Calculated properties

At the r2SCAN+rVV10 level, SnO [Pca21] shows a longest O–neighbour distance in the first coordination sphere of 2.123 Å.
At the r2SCAN level, beta-tungsten oxide (W₁₀O₂₉) (remark: doubtful: the result may have an error that comes from the set-up or the analysis) shows a longest O–neighbour distance in the first coordination sphere of 2.226 Å.
According to r2SCAN+D3(BJ), C₆H₃Cl₂NO₂ [P2₁/m, No. 11] (at 4 GPa) has a longest O–neighbour distance in the first coordination sphere of 1.226 Å and a change in cell volume of -16.24 %.
At the PBEsol level, NiGeO₂ [P1, No. 1] shows a longest O–neighbour distance in the first coordination sphere of 2.042 Å.
At the r2SCAN+rVV10 level, C6H14F2N2O10Sn2 [P-1] (at 1 GPa) shows a longest O–neighbour distance in the first coordination sphere of 1.274 Å and a change in cell volume of -3.619 %.
At the r2SCAN+D3(BJ) level, CuSnO2 [C2/m] (-1.5% biaxial strain in the (010) plane) shows a longest O–neighbour distance in the first coordination sphere of 1.929 Å and a lattice strain Δd/d0 of the (010) planes of 0.354 %.
According to HSE06, VNbAl₂O₈ [Pmma, No. 51] (-1.2% biaxial strain in the (001) plane) has a longest O–neighbour distance in the first coordination sphere of 1.837 Å and a lattice strain Δd/d0 of the (001) planes of 1.946 %.
According to r2SCAN, CuLa₄O₇ [C2/m, No. 12] (-0.8% uniaxial strain along [100]) has a longest O–neighbour distance in the first coordination sphere of 2.520 Å and an average transverse strain of 0.326 %.
At the r2SCAN level, PdTcO₄ [P2₁/c, No. 14] (+3% biaxial strain in the (001) plane) shows a longest O–neighbour distance in the first coordination sphere of 2.194 Å and a lattice strain Δd/d0 of the (001) planes of -2.467 %.
According to HSE06, PtLa₄O₈ [Cmmm, No. 65] has a longest O–neighbour distance in the first coordination sphere of 2.184 Å.
At the r2SCAN level, zirconium titanate (ZrTiO₄) [Pmmm, No. 47] (+2.4% uniaxial strain along [010]) shows a longest O–neighbour distance in the first coordination sphere of 2.163 Å and an average transverse strain of -0.288 %.
At the HSE06 level, CdZrO3 [Pnma] (at 5 GPa) shows a longest O–neighbour distance in the first coordination sphere of 2.361 Å and a change in cell volume of -2.555 %.
At the HSE06+D3 level, RuO4 [C2/c] (-2% biaxial strain in the (001) plane) shows a longest O–neighbour distance in the first coordination sphere of 1.670 Å and a lattice strain Δd/d0 of the (001) planes of 0.948 %.
At the HSE06 level, strontium stannate (SrSnO₃) [Imma, No. 74] (-1% biaxial strain in the (100) plane) shows a longest O–neighbour distance in the first coordination sphere of 2.050 Å and a lattice strain Δd/d0 of the (100) planes of 0.689 %.
At the HSE06+D3 level, C₈H₆O₄S₂W [P1̄, No. 2] (at 3 GPa) shows a longest O–neighbour distance in the first coordination sphere of 1.147 Å and a change in cell volume of -16.66 %.
According to r2SCAN, PdCo₂SiO₄ [Fmm2, No. 42] has a longest O–neighbour distance in the first coordination sphere of 1.640 Å.